| compound | space group | functional | remark | energy of mixing ΔE_mix (reference states: Sr₂HfRuO₆ and Pb₂HfRuO₆, both in space group P4/mmm) [meV/atom] |
|---|---|---|---|---|
| RuHfPbSrO₆ | Pmmm, no. 47 | GGA-PBE | doubtful: the cell and its end members may not have kept one structure | -1.077 |